Computed values

DFT-PBE predicts that tetragonal RbTlTe2 (I4/mcm) has a formation energy per atom of -0.52 eV atom⁻¹.
DFT (r2SCAN) gives VFeBe4 (P-3m1) a formation energy per atom of -0.24 eV atom⁻¹.
DFT (r2SCAN) predicts that cubic NiZnGe (F-43m) has a formation energy per atom of -0.16 eV atom⁻¹.
DFT-PBE gives orthorhombic RaBr2 (Pnma) a formation energy per atom of -2.19 eV atom⁻¹.
DFT (r2SCAN) gives rhombohedral RbPd2Tl (R-3m) a formation energy per atom of -0.20 eV atom⁻¹.
hybrid DFT (HSE06) predicts that SrGe4O9 (P321) has a formation energy per atom of -1.96 eV atom⁻¹.
r2SCAN+U predicts that rhombohedral CrTiCl6 (R3) has a formation energy per atom of -1.65 eV atom⁻¹.
r2SCANh gives cubic Ba2CaTeO6 (Fm-3m) a formation energy per atom of -2.63 eV atom⁻¹.
r2SCAN+U predicts that monoclinic CaFe3O(PO4)3 (P2_1/m) has a formation energy per atom of -2.40 eV atom⁻¹.
DFT (r2SCAN) gives CoZr2S4 (Cm) a formation energy per atom of -1.49 eV atom⁻¹.
r2SCAN+U gives Li2TiVO4 (P4122) (no spin) a formation energy per atom of -2.52 eV atom⁻¹.
DFT (r2SCAN) predicts that monoclinic Ba4Sr2Ta2O11 (Cm) has a formation energy per atom of -3.17 eV atom⁻¹.
r2SCAN+rVV10 gives orthorhombic Cs2Ag2HfS4 (C222) a formation energy per atom of -1.23 eV atom⁻¹.
DFT (r2SCAN) gives Ti5Ga3 (I4/mcm) a formation energy per atom of -0.51 eV atom⁻¹.
DFT (r2SCAN) predicts that CaNiRh (Imma) has a formation energy per atom of -0.33 eV atom⁻¹.
DFT-PBE predicts that rhombohedral Zr2Fe14Co3 (R-3m) has a formation energy per atom of -0.06 eV atom⁻¹.
r2SCAN+rVV10 predicts that rhombohedral LiMo2S4F (R3m) has a formation energy per atom of -1.51 eV atom⁻¹.
r2SCAN+rVV10 gives trigonal YCuZnP2 (P3m1) a formation energy per atom of -0.92 eV atom⁻¹.
DFT (r2SCAN) predicts that rhombohedral Pd5Ag2ZnSn2 (R-3m) has a formation energy per atom of -0.39 eV atom⁻¹.
DFT-PBE gives rhombohedral LaSc(BO3)2 (R-3c) a formation energy per atom of -3.05 eV atom⁻¹.
r2SCAN+U gives trigonal Cs2NiPdCl6 (P-3m1) a formation energy per atom of -1.45 eV atom⁻¹.
r2SCAN+U+rVV10 gives Ca2MnO4 (I4/mmm) a formation energy per atom of -2.79 eV atom⁻¹.
DFT (r2SCAN) predicts that monoclinic GdSc2B6 (C2/m) has a formation energy per atom of -0.73 eV atom⁻¹.
r2SCAN+rVV10 gives tetragonal Cu4NbS4Cl (I-4) a formation energy per atom of -0.64 eV atom⁻¹.